compound & symmetry & functional & result \\
\hline
C7H8O2S & P-1 & r²SCAN+rVV10 & hole mass (at 19° from [11−1]) 2.3 m_e; hole mass (at 12° from a) 4.3 m_e; hole mass (at 12° from [011]) 29 m_e \\
K2TeI6 & P2_1/c & r²SCAN+rVV10 & hole mass (at 9° from the normal to the ab plane) 0.86 m_e; hole mass (along b) 2.4 m_e; hole mass (at 9° from a) 2.8 m_e \\
Ba3InCl3F6 & P6_3/m & r2SCAN meta-GGA & hole mass (along c) 0.80 m_e \\
LiGa(NH2)4 & P2_1 & r²SCAN+rVV10 & hole mass (along b) 1.4 m_e; hole mass (at 2° from c) 3.4 m_e; hole mass (at 2° from the normal to the bc plane) 7.2 m_e \\
Na3Sc3ZrS8 & R-3m & r2SCAN meta-GGA & hole mass (in the ab plane) 0.48 m_e; hole mass (along c) 11 m_e \\
SrYAuTe3 & Pnma & r²SCAN+rVV10 & hole mass (along b) 0.20 m_e; hole mass (along c) 1.1 m_e; hole mass (along a) 1.6 m_e \\
Gd2GeO4(CO3) & P-1 & r2SCAN meta-GGA & hole mass (at 19° from [111]) 3.2 m_e; hole mass (at 16° from [1−10]) 9.1 m_e; hole mass (at 10° from c) 32 m_e \\
Sr2La3NpN6 & C2/m & r2SCAN meta-GGA & hole mass (along [10−1]) 3.5 m_e; hole mass (along [101]) 8.1 m_e; hole mass (along b) 19 m_e \\